Within revPBE, a (10-10)-oriented Ta2TiC3 surface (P-3m1) (10.9 Å film) is found to have a WF of 3.96 eV. Measurements on Fe2O3 (γ, spinel type, Fd-3m) find a work function of 3.9 eV. Within r2SCAN meta-GGA, the (10-11) surface of Fe2O3 (R-3c) (5.8 Å film) (remark: doubtful) is found to have a WF of 5.21 eV. Within DFT (PBEsol), a (100)-oriented TiNbO4 surface (Cmmm) (6.6 Å film) is found to have a WF of 4.72 eV. Within WC, the (010) surface of PtPdGe2 (Pmc21) (6.3 Å film) is found to have a WF of 4.84 eV. Within optB88-vdW, a freestanding sheet of WMoTe4 (Pm) (2 layers) is found to have a WF of 4.48 eV. a (110)-oriented RuNiCu3 surface (I4mm) (5.3 Å film) was studied in DFT-LDA, where its WF equals 5.03 eV. Within r2SCAN meta-GGA, a (101)-oriented ThCr2Si2-type BaRh2As2 surface (7.7 Å film) is found to have a WF of 3.77 eV. Within DFT (PBE), the (001) surface of RuNiSi2 (P21) (13.7 Å film) is found to have a WF of 4.35 eV. Within DFT (PBEsol), a (100)-oriented CoPtGeSi surface (Pmn2_1) (5.2 Å film) is found to have a WF of 4.82 eV. Experiment gives NbN (phase not stated) a work function of 3.92 eV. The (10-10) surface of δ′-NbN (P63/mmc) (5.1 Å film) was studied in DFT (PBEsol), where its WF equals 3.61 eV. Within DFT (PBEsol), a (100)-oriented Si2CGe surface (P-4m2) (5.2 Å film) (remark: doubtful) is found to have a WF of 4.70 eV. Within r2SCAN meta-GGA, a (100) slab of WGeSi (about 8 Å thick) is found to have a WF of 4.93 eV. a (010)-oriented LaAu surface (Cmcm) (11.4 Å film) was studied in DFT (PBEsol), where its WF equals 2.77 eV. a (010)-oriented FeNiB2 surface (Amm2) (5.7 Å film) was studied in RPBE (remark: doubtful), where its WF equals 4.26 eV. A freestanding sheet of Mn2SbPSe6 (R3) (2 layers) was studied in DFT-LDA (remark: doubtful), where its WF equals 4.69 eV. Within r2SCAN meta-GGA, a (010)-oriented HfCoNiSi2 surface (C2/m) (7.4 Å film) is found to have a WF of 4.69 eV. Sb substituting for Te in a sheet of MoTe2 (12.5% Sb) was studied in HSE06 hybrid DFT (remark: doubtful), where its WF equals 4.91 eV. a (010)-oriented AuSe surface (C2/m) (3.7 Å film) was studied in DFT (PBE), where its WF equals 4.39 eV. a (10-10)-oriented Fe2Ni surface (P-3m1) (13.5 Å film) was studied in PW91, where its WF equals 3.97 eV. Within vdW-DF-cx, the (100) surface of BiCuSeO (P4/nmm) (5.8 Å film) is found to have a WF of 4.03 eV. A sheet of BVCGe (R3m) (3 layers) was studied in PBE+D3(BJ) (remark: doubtful), where its WF equals 6.16 eV. Within DFT (PBE), the (010) surface of Ta2VC3 (Immm) (4.4 Å film) is found to have a WF of 3.64 eV. a (110)-oriented Fe2PtNi surface (Pmmm) (6.4 Å film) was studied in WC, where its WF equals 4.87 eV. Within DFT (PBEsol), a freestanding sheet of CrSeTe (P3m1) (3 layers) (remark: doubtful) is found to have a WF of 5.06 eV.